Calculations on F at the Σ7 (321)/[1̄11] symmetric tilt GB in bcc Mo (area per solute atom of 0.93 nm²) with DFT-r2SCAN (remark: not checked against measurements) yield an E(solute at its most stable site on either fracture surface) − E(solute on a substitutional site in bulk Mo) of -5.96 eV. Calculations on Al at the Cu(111)/Ta-terminated rock-salt TaN(111) coincidence interface (Γ = 1/0.72 atoms/nm², 13:9 interface supercell, twisted by 13.9°, TaN lattice strained -2.3% and -2.3%) with DFT-PBEsol (remark: not checked against measurements; an idealized interface, with no sites tried inside the TaN; the partner has distorted) yield a ΔE_seg for the most stable segregation site, bulk Cu substitutional reference (negative = attractive) of -0.12 eV. With r2SCAN+rVV10, we obtain for Rh on Cu(100) in pseudomorphic registry (2 ML) a workfunction of 5.42 eV, a shortest adlayer–Cu(substrate) interatomic distance, first adlayer of 2.64 angstrom, a Bader partial charge per atom in the first layer of -0.06 e, a magnitude of the Hirshfeld spin moment per top-layer atom of 0.00 μB and a surface-layer d-band centre with respect to the Fermi level of -2.06 eV. With PBEsol on rescaled r2SCAN geometries, we obtain for a freestanding 0.23 nm thick membrane with (110) surface orientation, made of tungsten disilicide in I4/mmm, no. 139 (1 monolayer, 300 K, transport along [11̄1̄]) (remark: not checked against measurements) a conductance per unit width in the ballistic limit (Fermi energy shifted by -0.2 eV) of 4.55 G₀/nm, a conductance per unit width in the ballistic limit (Fermi energy shifted by -0.1 eV) of 4.90 G₀/nm, a conductance per unit width in the ballistic limit (Fermi energy shifted by +0.1 eV) of 5.11 G₀/nm and a conductance per unit width in the ballistic limit (Fermi energy shifted by +0.2 eV) of 4.87 G₀/nm. With DFT-HSE06, we obtain for an O atom (bonded to 1 Si at 1.60 Å and 1 Al at 1.76 Å with an angle of 175°; 3.3 Å from the defect's centre; 1.2 Å into the amorphous Al2O3 from the interface) at a Si dangling bond (backed by three Si) (charge +1; 1.0 Å into the Si from the interface) in a stack of Al₂O₃/Si(001) (remark: one small model of the interface) an oxygen partial atomic charge (IAO scheme, ground state) of -0.90 e. Calculations on Mn_In at the (0001) I1 stacking fault in indium nitride in P6₃mc, no. 186 (defect charge of -1) with DFT-r2SCAN (remark: the charge may not stay on the guest) yield a Q_Bader(Mn), site nearest the fault plane of 1.39 e, a nearest-neighbor distance of Mn on the site nearest the fault plane of 2.079 angstrom, a Bader charge on Mn in the bulk-like region far from the fault of 1.39 e and a shortest interatomic distance to Mn at a site far from the fault of 2.069 angstrom. Calculations on Pca2₁ HfO₂ with 3.12% Ba on cation sites, compensated by vacancies on 1.56% of O sites (0 GPa, one Hf₃₁BaO₆₃ quasirandom supercell, spatially uniform +P to −P switching, tetragonal pathway) with r2SCAN+rVV10 yield a transition-state cell volume normalised by the number of cation sites of 33.62 Å^3 and a theoretical bandgap energy (at the transition state) of 4.50 eV. With r2SCAN+rVV10, we obtain for an unsupported 6-cation-layer (101) slab cleaved from ferroelectric o-Hf₀.₅Zr₀.₅O₂ (Pca21) (polar axis [001], Hf planes alternating with Zr planes, 1×2 cell, 1 × (O²⁻ adsorbed on the + face, O²⁻ removed from the − face) per 74 Å² cell) (remark: not checked against measurements) an effective co-ordination number of cation layer 1, counting inwards from the face with positive bound polarisation charge of 4.9, an effective co-ordination number of cation layer 2, counting inwards from the face with positive bound polarisation charge of 6.2, an effective co-ordination number of cation layer 3, counting inwards from the face with positive bound polarisation charge of 6.7, an effective co-ordination number of cation layer 4, counting inwards from the face with positive bound polarisation charge of 6.7, an effective co-ordination number of cation layer 5, counting inwards from the face with positive bound polarisation charge of 6.3 and an effective co-ordination number of cation layer 6, counting inwards from the face with positive bound polarisation charge of 4.9. Calculations on gaseous GeBr3 (name: tribromogermyl radical) with ωB97M-V//ωB97X-D3(BJ) yield a cation energy change on optimisation from the neutral molecule's geometry of -1.03 eV and a negative-ion energy change on relaxing from the neutral's geometry of -0.84 eV. Calculations on a C atom (bonded to 3 H and C) of intact adsorbed HNEtMe on Al₂O₃ (amorphous, 7.2 surface OH per nm²) (adsorption density 0.90 nm⁻²) with HSE06 ΔSCF on r2SCAN+rVV10 geometries (remark: not checked against measurements; one small patch, and a learned potential made the glass; the surface is metastable, as it has a lower form) yield a core-level C 1s binding-energy shift (relative to C bonded to 3 H and C in gaseous HNEtMe) of 0.06 eV. With HISS, we obtain for hydrogen in an interstitial position paired with a tungsten-for-indium substitution in IGZO in P2/m, no. 10 (with an ordered cation distribution, In sublattice site surrounded by 6 O at 2.19 Å on average, net spin moment 1 μB when the charge is +3 and 2 μB when it is +2) (remark: the pair isn't bound at some charges) a ΔQ in the one-dimensional configuration coordinate diagram (+3/+2) of 1.96 amu^½ Å and a maximum displacement of any atom between the q = +3 and q = +2 geometries of 0.09 angstrom. With rev-vdW-DF2//r2SCAN+rVV10, we obtain for the reaction Mo(C6H6)(C6H6·H)* + H2 → Mo(C6H6·H)(H2)* + C6H6 (with further changes of bonds, with the co-reactant's H-H bond parted) on amorphous SiO2 with 4.1 OH per nm², carrying the product of O-H* + Mo(C6H6)2 → O-Mo(C6H6)(C6H6·H)* (surface cell area 1.45 nm²) (remark: not checked against measurements; a lower path may exist; from a constrained structure, not a true saddle; one patch of a glass that a learned potential made; the precursor's own reaction is doubtful; the slab has a lower form) a barrier height measured from the adsorbed state of 1.21 eV and a ΔE_TS (vs. separated reactants) of 1.12 eV. With r2SCAN molecular dynamics, we obtain for the recoil ejection of OH from the surface of hydroxylated monoclinic HfO2(-111), with 2.3 terminal OH and 2.3 bridging OH per nm² (recoil: 6.542 eV to whole OH, direction: outward normal, surface attachment: 1 O-Hf bond, depth of group's O below highest atom: 0.57 Å, cell: 1.31 nm², temperature: 0 K, one trajectory) a net restoring force F acting on the recoiling OH at 6.45 fs of 3.09 eV/Å, a net restoring force F acting on the recoiling OH at 13.8 fs of 2.49 eV/Å, a net restoring force F acting on the recoiling OH at 22.34 fs of 1.66 eV/Å, a net restoring force F acting on the recoiling OH at 31.34 fs of 1.14 eV/Å, a net restoring force F acting on the recoiling OH at 41.84 fs of 0.86 eV/Å and a net restoring force F acting on the recoiling OH at 53.84 fs of 0.50 eV/Å. Calculations on the gas-phase dissociative ionization e⁻ + Zr(vinyl)4 → Zr(vinyl)3 + C2H3⁺ + 2 e⁻ with B2GP-PLYP-D3(BJ)//ωB97X-D3(BJ) (remark: not checked against measurements) yield a 0 K thermochemical threshold energy of 11.90 eV. With r2SCAN+rVV10//rev-vdW-DF2, we obtain for the reaction Ta((CH3)3CN)(N(CH3)2)3(NH2)* → Ta((CH3)3CN)(HN(CH3)2)(N(CH3)2)2(NH)* on N-terminated ε-TaN(10-11) (remark: the same calculation in rev-vdW-DF2 missed its lab check) a forward activation barrier from the adsorbed reactant of 1.31 eV. With ωB97X-D3(BJ), we obtain for gaseous Mg(O2CH)2⁻ (doublet, anion of: bis(formato)magnesium) (remark: the ion is at best metastable) a center-to-ligand d_min(Mg–O) of 2.114 angstrom, a maximum centre-to-ligand Mg–O distance of 2.187 angstrom, a minimum bond angle θ(O–Mg–O) of 62 degrees and a maximum bond angle θ(O-Mg-O) of 143 degrees. Calculations on polar orthorhombic (Pca21) Hf₀.₅Zr₀.₅O₂ with Ce on 3.12% of the cation sites (fully relaxed (zero stress), one Zr₁₆Hf₁₅CeO₆₄ SQS realization, single ferroelectric domain, Voigt axes 1 ∥ long lattice vector and 3 ∥ P counted from fluorite) with DFT (LDA) (remark: not checked against measurements) yield a piezoelectric tensor element e33 of -1.69 C/m2, a piezoelectric tensor element e31 of -1.21 C/m2, a piezoelectric tensor element e32 of -1.54 C/m2, a piezoelectric tensor element e15 of -0.15 C/m2 and a piezoelectric tensor element e24 of 0.75 C/m2. Calculations on an O atom (bonded to 3 Ga; 2.36 Å from the defect) at an O vacancy holding two H (charge 0; as two H on metals; the missing O was bonded to 3 Ga; nearest metals Ga at 1.8 Å, Ga at 1.8 Å, Ga at 2.5 Å, Ga at 3.1 Å and Ga at 3.5 Å) in amorphous Ga₂O₃ (a-Ga₂O₃) with HSE06 on r2SCAN geometries (remark: such values missed their lab check; a learned potential made the glass) yield an electric quadrupole coupling constant C_Q of the O-17 nucleus of 6.80 MHz. Calculations on *Al(CH₃)₂Cl + *TiCl₄ → *Al(CH₃)₂Cl₂ + *TiCl₃ on Al-terminated Al₃Ti(110) with harmonic transition-state theory on r2SCAN+rVV10//rev-vdW-DF2 (remark: the same calculation in rev-vdW-DF2 missed its lab check on barriers; an adsorbate has partly split; close to its periodic image, so may depend on the cell's size) yield a log10 of the forward rate constant in s⁻¹ at 200 °C, per site at unit coverages of -0.4, a log10 of the forward rate constant in s⁻¹ at 300 °C, per site at unit coverages of 1.8 and a log10 of the forward rate constant in s⁻¹ at 400 °C, per site at unit coverages of 3.4. With RPBE//rev-vdW-DF2, we obtain for SiHCl* → SiCl* + H* on Ni/Si-terminated NiSi(111) (remark: the saddle is mainly another motion than the bond's breaking) a forward activation barrier from the adsorbed reactant of 0.37 eV. Calculations on SnO2 (P42/mnm) with Ta on 4.17% of the Sn sites (1.1×10²¹ cm⁻³) (periodic array of neutral dopants, at the undoped r2SCAN lattice, no spin-orbit coupling) with LAK on r2SCAN geometries (remark: not checked against measurements) yield a mean energy of the lowest Ta d level in the conduction band (above the valence band edge) of 3.73 eV, a bottom of the lowest Ta d level in the conduction band (above the valence band edge) of 3.67 eV, a top of the lowest Ta d level in the conduction band (above the valence band edge) of 3.91 eV, a filling of the lowest Ta d level in the conduction band of 0.0 % and a share on Ta of the lowest Ta d level in the conduction band of 59 %. Calculations on the gas-phase dissociation RhCp(CO)(PF3)⁻ → RhCp(PF3)⁻ + CO with ωB97M-V//ωB97X-D3(BJ) (remark: not checked against measurements; far from the other functionals) yield a 0 K dissociation energy of 1.17 eV. Calculations on gaseous BCl(OH)2 (name: chlorodihydroxyborane) with binary-encounter-Bethe (BEB) theory on Hartree-Fock orbitals with an ωB97M-V threshold (remark: not checked against measurements) yield a total ionization cross section at an incident electron energy of 200 eV of 6.34 Å², a total ionization cross section at an incident electron energy of 500 eV of 3.87 Å² and a total ionization cross section at an incident electron energy of 1000 eV of 2.38 Å². With PBEsol ΔSCF on HSE06 geometries, we obtain for a Si atom (bonded to 4 C at 1.86 to 1.95 Å; 2.2 Å into the 4H-SiC from the interface) in a stack of nitrided SiO₂ layer on (112̄0)-oriented 4H-SiC (remark: atoms' shifts narrowly missed their lab check; one small model of the interface; the frozen core made Si's shifts 12% too large in test molecules) a silicon 2p binding energy minus its average over the interior of the 4H-SiC of 0.09 eV, an initial-state part of the Si 2p XPS chemical shift, measured from the mean peak position inside the 4H-SiC of 0.03 eV and a screening contribution to the Si 2p binding energy shift relative to the average in the 4H-SiC interior of 0.06 eV. With DFT-r2SCAN, we obtain for an added carbon atom in amorphous TaN (in one cell, at the most stable site, with nearby atoms Ta 2.11, Ta 2.16, Ta 2.16, Ta 2.19, Ta 2.27, Ta 2.31 Å away) (remark: a most stable site has a host atom moved to another place, and a lower one may have been missed; a learned potential made the glass) a frequency of the lowest of three localized C vibrations with the host held fixed of 543 cm⁻¹, a second-highest of the three vibrational frequencies of C in the frozen host of 662 cm⁻¹ and a vibration frequency of the stiffest of the three carbon modes in a static host of 757 cm⁻¹. With DFT-r2SCAN, we obtain for an O atom (bonded to 1 Ga and 2 Zn; 3.30 Å from the defect) at interstitial H (charge -1; as a hydroxyl; nearest metals Zn at 2.2 Å, Zn at 2.4 Å, Zn at 2.4 Å, Ga at 2.6 Å and In at 2.9 Å) in amorphous indium gallium zinc oxide with an atomic ratio of In:Ga:Zn = 1:1:4 (remark: not checked against measurements; a learned potential made the glass; it may ionize in a larger cell; metals trap two of the electrons, and in HSE06 such forms are almost never as stable as charge +1; without the cell's charged background, about 0.2 eV higher per unit of positive charge; with the core hole its sign may differ) an initial-state O 1s binding energy relative to the average for oxygen in the defect-free film of -0.56 eV and an initial-state oxygen 1s core-electron binding energy minus that of the same atom without the defect of -0.11 eV. With LAK on r2SCAN geometries, we obtain for a Zn atom (bonded to 4 O at 1.91 to 2.15 Å) in amorphous indium gallium zinc oxide with an atomic ratio of In:Ga:Zn = 3:1:2 (no defects, quench #2) (remark: such values missed their lab check; a learned potential made the glass) a ⁶⁷Zn NQCC (C_Q) of 27.8 MHz. With RPBE//rev-vdW-DF2, we obtain for the reaction tmeda* → CH3N(CH2)CH2CH2N(CH3)CH3* + H* on Al/Ni-terminated NiAl(110) (tmeda: tetramethylethylenediamine) (remark: the reactant is unbound in this method, so this means little) a forward activation barrier from the adsorbed reactant of 1.46 eV. With DFT-r2SCAN, we obtain for the coherent twin interface on the (111) plane in zinc telluride in F4̄3m, no. 216 (rotational twin, p-type, carrier concentration 2×10^20 cm^-3) (remark: not checked against measurements) a fault energy per unit area of 11.0 mJ/m². Calculations on gaseous Co(Me-amd)2 (Me-amd: N,N'-dimethylacetamidinate) with PBE0-D3(BJ) (remark: a ground state's spin is unsure) yield an electric dipole moment of 0.02 D, an E_HOMO of -5.33 eV, a theoretical frontier orbital energy gap of 5.08 eV, a zero-point energy of 685.8 kJ mol⁻¹ and a standard-state entropy at 298 K of 592 J/(mol K). With HSE06 on r2SCAN geometries, we obtain for an O atom (bonded to 3 In and 1 Zn; 3.03 Å from the defect) at an O vacancy holding one H (charge +1; as H on metal; the missing O was bonded to 1 In and 3 Zn; nearest metals Zn at 1.9 Å, Zn at 2.0 Å, Zn at 2.1 Å, Zn at 2.7 Å and In at 3.0 Å) in amorphous indium zinc oxide with an atomic In:Zn ratio of 1:1 (remark: such values missed their lab check; a learned potential made the glass; includes a lasting rearrangement of the glass) an electric quadrupole coupling constant C_Q of the O-17 nucleus of 3.11 MHz. With transition-state theory on r2SCAN+rVV10, we obtain for the reaction Si-O + H2 → Si-H + H-O of one molecule with one Si-O bond in OH-containing amorphous SiO₂ (OH/Si molar ratio 1/6, cell composition Si₃₆O₇₅H₆) (single 1.63 Å bond picked for low TS energy, attacked Si 4-fold coordinated by O, leaving O 2-fold coordinated by Si, bond angle at that O 138°) (remark: not checked against measurements; the glass is a bond-switching model; no tunnelling or back reaction) a log10 prefactor (s⁻¹, incl. ZPE term, 900 °C) of 10.0.